Computed values

## GaIn<sub>3</sub>P<sub>3</sub>Sb (No. 25)
DFT-HSE06 results
calculated lowest direct band-gap energy E<sub>dir</sub>: 0.553 eV
shear modulus (VRH average): 34.76 GPa
VRH Young's modulus: 88.24 GPa
Poisson's ratio (Voigt–Reuss–Hill average): 0.269
Vickers hardness H<sub>V</sub> from an empirical formula: 5.249 GPa
longitudinal wave velocity of the polycrystalline aggregate: 4.705 km/s

## sodium gallate (NaGaO<sub>2</sub>) (No. 160)
DFT-HSE06 results
calculated lowest direct band-gap energy E<sub>dir</sub>: 4.966 eV

## AsBeK (No. 187)
DFT-HSE06 results
calculated lowest direct band-gap energy E<sub>dir</sub>: 1.774 eV
m<sub>h</sub>* (harmonic average over directions): 0.367 m_e
shear modulus (VRH average): 32.13 GPa
VRH Young's modulus: 77.04 GPa
elastic stiffness constant C<sub>11</sub>: 128.0 GPa
elastic stiffness constant C<sub>12</sub>: 28.38 GPa

## tetragonal platinum(II) sulfide, -0.5% [100] uniaxial strain
DFT-HSE06 results
calculated lowest direct band-gap energy E<sub>dir</sub>: 1.795 eV
strain energy: 0.248 meV/atom
axial stress under uniaxial loading (tensile positive): -0.852 GPa
experimental value: unstrained PtS (P42/mmc): optical gap = 0.8 eV (298 K)

## Si (C2/m)
SCAN results
calculated lowest direct band-gap energy E<sub>dir</sub>: 0.784 eV
experimental value: Si (Fd-3m): smallest direct gap = 3.4 eV (300 K)

## CoPS (Pmn21), +1% uniaxial strain along [100]
DFT-PBEsol results
calculated lowest direct band-gap energy E<sub>dir</sub>: 0.995 eV

## CsKLi<sub>4</sub>Rb<sub>2</sub>Te<sub>4</sub> (No. 107), +1.5% biaxial strain in (001), no Poisson relaxation
HLE16 results
calculated lowest direct band-gap energy E<sub>dir</sub>: 3.606 eV

## Ag<sub>4</sub>BaSb<sub>4</sub>Sr<sub>3</sub> (No. 12)
GW (G₀W₀@r2SCAN) results
calculated lowest direct band-gap energy E<sub>dir</sub>: 0.610 eV